First-principles data

formula & space group & case & theory & lowest optical phonon at the zone centre (negative if imaginary) [cm⁻¹] \\
\hline
BaPb₂Te₃ & P3̄m1, No. 164 & on the lattice of BaSn2Te3 & PET-OMAD-S (machine-learned potential) & 48.14 \\